{"formula": "H12O3Cd3Cl4I6F2", "sg": "Cm, No. 8", "case": "(001) facet", "xc": "HSE06, as a correction to r2SCAN", "ionisation energy by HSE06 [eV]": 6.94, "electron affinity by HSE06 [eV]": 3.62}
{"formula": "WTaCsN4", "sg": "P6_3, No. 173", "xc": "r2SCAN+rVV10", "magnetic moment [μB per atom]": 0.00}
{"formula": "SnCo4Zr", "sg": "F-43m, No. 216", "xc": "r²SCAN", "density [g/cm³]": 8.86, "energy above competing phases [meV/atom]": 103, "cohesive energy [eV/atom]": 4.80, "states at Fermi level [per eV per atom]": 1.08}
{"formula": "Zr8GeSi7", "sg": "Pm", "xc": "GGA-PBEsol", "shear modulus [GPa]": 97, "Young's modulus [GPa]": 240}
{"formula": "Bi3SbTeSe3S4", "sg": "Cm, No. 8", "xc": "vdW-DF-cx", "volume [Å³ per atom]": 26.1}
{"formula": "Lu4Sc2Hf4C8Bi", "sg": "P2/m, No. 10", "xc": "r²SCAN", "formation energy [eV per atom]": -0.78}
{"formula": "Ni4GaGe3", "sg": "P21/m", "xc": "r²SCAN", "bulk modulus [GPa]": 149}
{"formula": "Zr2Al5Ge", "sg": "Cmmm", "case": "(110) surface", "xc": "r²SCAN", "surface energy [J/m²]": 1.46}
{"formula": "BaCu2P4", "sg": "Fddd", "case": "(115) surface", "xc": "r²SCAN", "work function [eV]": 4.16}
{"formula": "ordered Hf0.5Zr0.5O2", "sg": "P2_1, No. 4", "case": "(20-1) facet", "xc": "r²SCAN", "surface energy [J/m²]": 1.50}
{"formula": "CdPb3I8", "sg": "R-3m, No. 166", "xc": "HSE", "calculated least direct gap [eV]": 2.92}
{"formula": "Ti6ON2", "sg": "P-31m", "case": "(2-1-12) surface", "xc": "r²SCAN", "surface energy [J/m²]": 2.33}